DFT results

beta-trisilicon tetranitride, B at the Si position neighboring C at the N position (BSi–CN), N site, CN = 3 (Si), d_avg = 1.74 Å, M = 1 μB (q = -1), 0 μB (q = -2), metastable at q = -1; HSE (remark: the pair isn't bound at some charges; from an extrapolated curve; such barriers missed their lab check, and real ones can be far lower); classical barrier to hole trapping by the defect in charge state -2, from configuration-coordinate curves: 1.73 eV
anatase TiO2 (space group I41/amd), vacancy of Ti, net spin 0 μB at charge -2 and 1 μB at charge -3, in a metastable form at charge -2; HSE (remark: one charge is never the lowest (negative U); a lower electronic state was found; one vibration describes it poorly; from an extrapolated curve; such barriers missed their lab check, and real ones can be far lower); classical thermal barrier for electron capture from the 1D configuration-coordinate model, starting charge state -2: 0.56 eV; Marcus barrier for conduction-band electron capture by the -2 charge state: 0.14 eV
sphalerite-type cadmium(II) telluride, Nb at the Cd position (NbCd), N↑ − N↓ equivalent to 1 μB at q = +2 and 2 μB at q = +1; r²SCAN (remark: one charge would lose its carrier to a band; such barriers missed their lab check, and real ones can be far lower); classical thermal barrier for electron capture from the 1D configuration-coordinate model, starting charge state +2: 0.94 eV; Marcus barrier for conduction-band electron capture by the +2 charge state: 1.08 eV; classical barrier to hole trapping by the defect in charge state +1, from configuration-coordinate curves: 0.06 eV; nonradiative hole capture barrier in the Marcus approximation, charge state +1 before capture: 0.06 eV
MgO (space group Fm-3m), Zn on Mg's site, net spin 1 μB at charge +1 and 0 μB at charge 0; HSE (remark: from an extrapolated curve; such barriers missed their lab check, and real ones can be far lower); classical barrier to hole trapping by the defect in charge state 0, from configuration-coordinate curves: 0.16 eV; nonradiative hole capture barrier in the Marcus approximation, charge state 0 before capture: 0.17 eV
wurtzite gallium mononitride (space group P6₃mc, hexagonal), F at the N position neighboring Mn at the Ga position (FN–MnGa), N↑ − N↓ equivalent to 4 μB at q = +2 and 5 μB at q = +1; DD-r²SCAN (remark: such barriers missed their lab check, and real ones can be far lower); classical thermal barrier for electron capture from the 1D configuration-coordinate model, starting charge state +2: 1.32 eV; Marcus barrier for conduction-band electron capture by the +2 charge state: 1.51 eV; nonradiative hole capture barrier in the Marcus approximation, charge state +1 before capture: 0.01 eV
monoclinic hafnium dioxide (space group P2₁/c, monoclinic), W at the Hf position neighboring an O vacancy defect (WHf–VO), O site, CN = 3 (Hf), d_avg = 2.08 Å, M = 2 μB (q = 0), 3 μB (q = -1), metastable at q = 0; HSE (remark: such barriers missed their lab check, and real ones can be far lower); classical thermal barrier for electron capture from the 1D configuration-coordinate model, starting charge state 0: 0.04 eV; Marcus barrier for conduction-band electron capture by the 0 charge state: 0.03 eV
indium gallium zinc oxide (space group P2/m, monoclinic), Si at the Ga position neighboring an In vacancy defect (SiGa–VIn), cation-ordered structure, In site coordinated by 6 O, average distance 2.19 Å, total magnetic moment 2 μB for q = 0 and 1 μB for q = -1; HISS (remark: one charge is never the lowest (negative U); the same atoms are lower as another defect; from an extrapolated curve; such barriers missed their lab check, and real ones can be far lower); classical thermal barrier for electron capture from the 1D configuration-coordinate model, starting charge state 0: 0.21 eV; classical barrier to hole trapping by the defect in charge state -1, from configuration-coordinate curves: 0.03 eV
β-gallia (space group C2/m, monoclinic), P at the O position (PO), at the O site with 4 Ga neighbors (average distance 2.01 Å), spin moment 0 μB in the +5 charge state and 1 μB in the +4 charge state; HISS (remark: it has rearranged away from the named sites; the same atoms are lower as another defect; one charge is never the lowest (negative U); an unsure charge correction; from an extrapolated curve; such barriers missed their lab check, and real ones can be far lower); classical thermal barrier for electron capture from the 1D configuration-coordinate model, starting charge state +5: 0.00 eV; Marcus barrier for conduction-band electron capture by the +5 charge state: 0.01 eV
bixbyite indium sesquioxide (space group Ia-3, cubic), N at the O position neighboring an O vacancy defect (NO–VO), total spin moment of 0 μB in the +3 charge state and 1 μB in the +2 charge state, with a metastable structure in the +2 charge state; DD-r²SCAN (remark: one charge is never the lowest (negative U); the pair isn't bound at some charges; from an extrapolated curve; such barriers missed their lab check, and real ones can be far lower); classical thermal barrier for electron capture from the 1D configuration-coordinate model, starting charge state +3: 0.00 eV; Marcus barrier for conduction-band electron capture by the +3 charge state: 0.00 eV
hexagonal lanthanum(III) oxide (space group P-3m1, trigonal), C at the O position (CO), total spin moment of 1 μB in the +5 charge state and 0 μB in the +4 charge state, with a metastable structure in the +4 charge state; DD-r²SCAN (remark: one charge is never the lowest (negative U); an unsure charge correction; such barriers missed their lab check, and real ones can be far lower); classical thermal barrier for electron capture from the 1D configuration-coordinate model, starting charge state +5: 0.73 eV; Marcus barrier for conduction-band electron capture by the +5 charge state: 0.31 eV
cubic yttrium(III) oxide, Fe at the Y position (FeY), Y site, CN = 6 (O), d_avg = 2.28 Å, M = 4 μB (q = -1), 3 μB (q = -2), metastable at q = -1; HSE (remark: a real capture probably passes through an excited state; such barriers missed their lab check, and real ones can be far lower); classical thermal barrier for electron capture from the 1D configuration-coordinate model, starting charge state -1: 0.13 eV; Marcus barrier for conduction-band electron capture by the -1 charge state: 0.12 eV
hafnium zirconate (space group Pc, monoclinic), oxygen–zirconium divacancy (VO–VZr), O position, neighbour shell 2 Hf + 1 Zr averaging 2.11 Å, spin moment 0 μB at q = +2, 1 μB at q = +1, metastable at q = +2; HSE (remark: a lower electronic state was found; one charge would lose its carrier to a band; one vibration describes it poorly; the host also self-traps holes; such barriers missed their lab check, and real ones can be far lower); classical barrier to hole trapping by the defect in charge state +1, from configuration-coordinate curves: 0.49 eV; nonradiative hole capture barrier in the Marcus approximation, charge state +1 before capture: 0.41 eV